With DFT-PBE, we obtain for Co8 Nb1 Ta3 in R3m (FM) (remark: doubtful: it includes the strain energy of another functional's geometry) an enthalpy of formation of -0.2 eV atom⁻¹.
With DFT-PBEsol, we obtain for In1 N5 Sc4 in I4/m a direction-averaged hole mass mh (harmonic mean) of 0.444 m_0.